tetragonal ZrOS by a calculation of effective masses (r2SCAN on HSE06's structure, without spin-orbit coupling) → lowest hole effective mass in any crystal direction 0.46 m_e, highest hole effective mass in any crystal direction 1.09 m_e, splitting between the top two valence bands at the VBM 0.00 eV, minimum CB to CB+1 separation ΔE_min around the CBM 0.81 eV, smallest separation ΔE_min to the next band for near-edge hole states 0.00 eV, direction-averaged effective mass of electrons or holes, whichever is heavier (r2SCAN) 0.57 m_e
AgSbI₄ (C2/m) by a calculation of effective masses (r2SCAN on HSE06+D3's structure, without spin-orbit coupling) → lowest hole effective mass in any crystal direction 0.47 m_e, highest hole effective mass in any crystal direction 49.32 m_e, splitting between the top two valence bands at the VBM 0.98 eV, minimum CB to CB+1 separation ΔE_min around the CBM 0.18 eV, smallest separation ΔE_min to the next band for near-edge hole states 0.19 eV, absolute CBM offset between spin channels 0.00 eV
CaCdSbBr (P3̄m1) by a calculation of effective masses (r2SCAN on HSE06+D3's structure, without spin-orbit coupling) → lowest hole effective mass in any crystal direction 0.42 m_e, splitting between the top two valence bands at the VBM 0.00 eV, minimum CB to CB+1 separation ΔE_min around the CBM 0.43 eV, smallest separation ΔE_min to the next band for near-edge hole states 0.00 eV
HfNI (Pmmn) by r2SCAN+D4 → lowest hole effective mass in any crystal direction 0.18 m_e, highest hole effective mass in any crystal direction 1.78 m_e, splitting between the top two valence bands at the VBM 0.25 eV, average in-plane electron effective mass 0.30 m_e
Al₄P₂S₃ (Cmc2₁) by a calculation of effective masses (r2SCAN on HSE06's structure, without spin-orbit coupling) → lowest hole effective mass in any crystal direction 3.02 m_e, highest hole effective mass in any crystal direction 18.23 m_e, splitting between the top two valence bands at the VBM 0.06 eV, minimum CB to CB+1 separation ΔE_min around the CBM 0.17 eV, smallest separation ΔE_min to the next band for near-edge hole states 0.00 eV, absolute CBM offset between spin channels 0.00 eV
TlGa₃O₆ (Cm) by a calculation of effective masses (r2SCAN on HSE06's structure, without spin-orbit coupling) → lowest hole effective mass in any crystal direction 1.96 m_e, highest hole effective mass in any crystal direction 8.18 m_e, splitting between the top two valence bands at the VBM 0.23 eV, minimum CB to CB+1 separation ΔE_min around the CBM 3.60 eV, smallest separation ΔE_min to the next band for near-edge hole states 0.00 eV
InGa₃O₆ (R3) by a calculation of effective masses (r2SCAN on HSE06's structure, without spin-orbit coupling) → lowest hole effective mass in any crystal direction 2.33 m_e, highest hole effective mass in any crystal direction 2.47 m_e, splitting between the top two valence bands at the VBM 0.21 eV, minimum CB to CB+1 separation ΔE_min around the CBM 3.58 eV, smallest separation ΔE_min to the next band for near-edge hole states 0.05 eV
FeOCl-type TiNBr by r2SCAN+D4 → lowest hole effective mass in any crystal direction 0.21 m_e, splitting between the top two valence bands at the VBM 0.22 eV, conduction-band effective mass ratio in the layer plane (heaviest to lightest direction) 1.7, minimum in-plane me* 0.23 m_e
Na2GeTeO6 (R3) by a calculation of effective masses (r2SCAN on HSE06's structure, without spin-orbit coupling) → lowest hole effective mass in any crystal direction 13.66 m_e, highest hole effective mass in any crystal direction 34.38 m_e, splitting between the top two valence bands at the VBM 0.16 eV, minimum CB to CB+1 separation ΔE_min around the CBM 3.21 eV, smallest separation ΔE_min to the next band for near-edge hole states 0.01 eV
InSeBr (R3m) by a calculation of effective masses (r2SCAN on HSE06's structure, without spin-orbit coupling) → lowest hole effective mass in any crystal direction 0.86 m_e, splitting between the top two valence bands at the VBM 0.00 eV, minimum CB to CB+1 separation ΔE_min around the CBM 2.82 eV, smallest separation ΔE_min to the next band for near-edge hole states 0.00 eV, direction-averaged effective mass of electrons or holes, whichever is heavier (r2SCAN) 1.29 m_e
SbSI (Pnma) by a calculation of effective masses (r2SCAN on HSE06+D3's structure, without spin-orbit coupling) → lowest hole effective mass in any crystal direction 0.52 m_e, highest hole effective mass in any crystal direction 1.30 m_e, splitting between the top two valence bands at the VBM 0.30 eV, minimum CB to CB+1 separation ΔE_min around the CBM 0.00 eV, smallest separation ΔE_min to the next band for near-edge hole states 0.00 eV, direction-averaged effective mass of electrons or holes, whichever is heavier (r2SCAN) 0.79 m_e
ZnGaBO₄ (I4̄) by a calculation of effective masses (r2SCAN on HSE06's structure, without spin-orbit coupling) → lowest hole effective mass in any crystal direction 2.46 m_e, highest hole effective mass in any crystal direction 2.95 m_e, splitting between the top two valence bands at the VBM 0.43 eV, minimum CB to CB+1 separation ΔE_min around the CBM 4.21 eV, smallest separation ΔE_min to the next band for near-edge hole states 0.26 eV
CrVO4-type GaPO₄ by a calculation of effective masses (r2SCAN on HSE06's structure, without spin-orbit coupling) → lowest hole effective mass in any crystal direction 0.99 m_e, highest hole effective mass in any crystal direction 2.79 m_e, splitting between the top two valence bands at the VBM 0.58 eV, minimum CB to CB+1 separation ΔE_min around the CBM 3.70 eV, smallest separation ΔE_min to the next band for near-edge hole states 0.49 eV
YSnSbO6 (P312) by a calculation of effective masses (r2SCAN on HSE06's structure, without spin-orbit coupling) → lowest hole effective mass in any crystal direction 3.31 m_e, highest hole effective mass in any crystal direction 9.17 m_e, splitting between the top two valence bands at the VBM 0.34 eV, minimum CB to CB+1 separation ΔE_min around the CBM 2.97 eV, smallest separation ΔE_min to the next band for near-edge hole states 0.00 eV
SrLaCuS3 (Pnma) by a calculation of effective masses (r2SCAN on HSE06's structure, without spin-orbit coupling) → lowest hole effective mass in any crystal direction 0.70 m_e, highest hole effective mass in any crystal direction 1.61 m_e, splitting between the top two valence bands at the VBM 0.24 eV, minimum CB to CB+1 separation ΔE_min around the CBM 0.09 eV, smallest separation ΔE_min to the next band for near-edge hole states 0.13 eV, absolute CBM offset between spin channels 0.00 eV
Ra₂AcTaO₆ (R3̄) by a calculation of effective masses (r2SCAN on HSE06's structure, without spin-orbit coupling) → lowest hole effective mass in any crystal direction 1.63 m_e, highest hole effective mass in any crystal direction 1.99 m_e, splitting between the top two valence bands at the VBM 0.15 eV, minimum CB to CB+1 separation ΔE_min around the CBM 0.90 eV, smallest separation ΔE_min to the next band for near-edge hole states 0.00 eV